First-principles data

GAM predicts that ordered ZnS$_{0.25}$Se$_{0.5}$Te$_{0.25}$ (space group P$\bar{4}$m2, #115) has a bulk modulus of 46 GPa.
r2SCAN predicts that Y$_2$ZnGa$_3$ (space group P3m1, #156) has a lattice constant a of 4.341 Å, a lattice constant c of 7.392 Å, a density of 6.226 g/cm³ and a mean distance to the nearest neighbour of 2.694 Å.